- Ac₃RuIr₂Sn₃ (space group No. 189), pair: Ir Ru: PET-MAD, in a cluster expansion on structures that the potential relaxed and DFT didn't order–disorder temperature TOD from a cluster expansion (CE) of ML-potential energies 1445 K, proportion of antisites at 1000 K predicted by a cluster expansion of machine learning interatomic potential energies 15.2 %, cluster-expansion ordering energy based on a machine-learned interatomic potential 27 meV atom⁻¹
- NaGaAl (space group No. 129), pair: Al Ga: PET-MAD, in a cluster expansion on structures that the potential relaxed and DFT didn't order–disorder temperature TOD from a cluster expansion (CE) of ML-potential energies 2032 K, proportion of antisites at 1000 K predicted by a cluster expansion of machine learning interatomic potential energies 4.9 %, cluster-expansion ordering energy based on a machine-learned interatomic potential 79 meV atom⁻¹
- LiNiAl₂ (space group No. 225), pair: Li Ni: PET-OMATPES, in a cluster expansion on structures that the potential relaxed and DFT didn't order–disorder temperature TOD from a cluster expansion (CE) of ML-potential energies 3098 K, complete disordering temperature (MLIP-based cluster expansion) 3385 K, proportion of antisites at 1000 K predicted by a cluster expansion of machine learning interatomic potential energies 0.0 %, cluster-expansion ordering energy based on a machine-learned interatomic potential 84 meV atom⁻¹
- MgZrIr₂ (space group No. 225), pair: Mg Zr: PET-MAD, in a cluster expansion on structures that the potential relaxed and DFT didn't order–disorder temperature TOD from a cluster expansion (CE) of ML-potential energies 1740 K, complete disordering temperature (MLIP-based cluster expansion) 1840 K, proportion of antisites at 1000 K predicted by a cluster expansion of machine learning interatomic potential energies 0.5 %, cluster-expansion ordering energy based on a machine-learned interatomic potential 61 meV atom⁻¹
- Hf₃Zr₃TcSb₂ (space group No. 189), pair: Hf Zr: PET-MAD, in a cluster expansion on structures that the potential relaxed and DFT didn't order–disorder temperature TOD from a cluster expansion (CE) of ML-potential energies 1310 K, proportion of antisites at 1000 K predicted by a cluster expansion of machine learning interatomic potential energies 14.2 %, cluster-expansion ordering energy based on a machine-learned interatomic potential 52 meV atom⁻¹
- YNi₂ScO₆ (space group No. 146), pair: Sc Y: PET-OMATPES, in a cluster expansion on structures that the potential relaxed and DFT didn't order–disorder temperature TOD from a cluster expansion (CE) of ML-potential energies 290 K, complete disordering temperature (MLIP-based cluster expansion) 300 K, proportion of antisites at 1000 K predicted by a cluster expansion of machine learning interatomic potential energies 50 %, cluster-expansion ordering energy based on a machine-learned interatomic potential 3 meV atom⁻¹
- LaLuCd₂In₂ (space group No. 156), pair: Cd In: PET-MAD, in a cluster expansion on structures that the potential relaxed and DFT didn't order–disorder temperature TOD from a cluster expansion (CE) of ML-potential energies 508 K, complete disordering temperature (MLIP-based cluster expansion) 528 K, proportion of antisites at 1000 K predicted by a cluster expansion of machine learning interatomic potential energies 50 %, cluster-expansion ordering energy based on a machine-learned interatomic potential 23 meV atom⁻¹
- Li₂BiSe₂Br (space group No. 164), pair: Br Se: PET-MAD, in a cluster expansion on structures that the potential relaxed and DFT didn't order–disorder temperature TOD from a cluster expansion (CE) of ML-potential energies 3330 K, proportion of antisites at 1000 K predicted by a cluster expansion of machine learning interatomic potential energies 2.0 %, cluster-expansion ordering energy based on a machine-learned interatomic potential 104 meV atom⁻¹
- La₂ScBi₃Te₂ (space group No. 139), pair: Bi Te: PET-MAD, in a cluster expansion on structures that the potential relaxed and DFT didn't order–disorder temperature TOD from a cluster expansion (CE) of ML-potential energies 2462 K, proportion of antisites at 1000 K predicted by a cluster expansion of machine learning interatomic potential energies 13 %, cluster-expansion ordering energy based on a machine-learned interatomic potential 124 meV atom⁻¹
- Bi₂SnTe₄ (space group No. 166), pair: Bi Sn: PET-MAD, in a cluster expansion on structures that the potential relaxed and DFT didn't order–disorder temperature TOD from a cluster expansion (CE) of ML-potential energies 370 K, complete disordering temperature (MLIP-based cluster expansion) 1410 K, proportion of antisites at 1000 K predicted by a cluster expansion of machine learning interatomic potential energies 57.1 %, cluster-expansion ordering energy based on a machine-learned interatomic potential 10 meV atom⁻¹
- Zr₂TiSb (space group No. 82), pair: Ti Zr: PET-MAD, in a cluster expansion on structures that the potential relaxed and DFT didn't order–disorder temperature TOD from a cluster expansion (CE) of ML-potential energies 294 K, complete disordering temperature (MLIP-based cluster expansion) 2371 K, proportion of antisites at 1000 K predicted by a cluster expansion of machine learning interatomic potential energies 51.6 %, cluster-expansion ordering energy based on a machine-learned interatomic potential 15 meV atom⁻¹
- Zr₃Nb₂Sn₃B (space group No. 193), pair: Nb Zr: PET-MAD, in a cluster expansion on structures that the potential relaxed and DFT didn't order–disorder temperature TOD from a cluster expansion (CE) of ML-potential energies 1638 K, proportion of antisites at 1000 K predicted by a cluster expansion of machine learning interatomic potential energies 12.6 %, cluster-expansion ordering energy based on a machine-learned interatomic potential 56 meV atom⁻¹